Computed values

MoVS3Se [P3m1], neutral V vacancy, 24-atom cell
functional: PBE+D3(BJ)
mean density of states in a window of roughly ±0.4 eV centred on E_F: 0.365 states/eV per atom
net spin magnetic moment per cell: 0.000 μB
maximum spin magnetic moment on a single atom: 0.000 μB

Sn2Si3CGe4 [Imm2, #44], In_Si (site 3 of 3), site fraction 1/9
functional: GGA-PBE
mean density of states in a window of roughly ±0.4 eV centred on E_F: 0.180 states/eV per atom

Ni3Cu3Sb2 [P-4m2, #115], Si_Sb (next to 4 Cu and 8 Ni), x_Si = 12.5%
functional: GGA-PBEsol
mean density of states in a window of roughly ±0.4 eV centred on E_F: 0.538 states/eV per atom

hcp aluminium(10-10) [P63/mmc, #194], 9.9-Å-thick slab
functional: GGA-PBE
mean density of states in a window of roughly ±0.4 eV centred on E_F: 0.471 states/eV per atom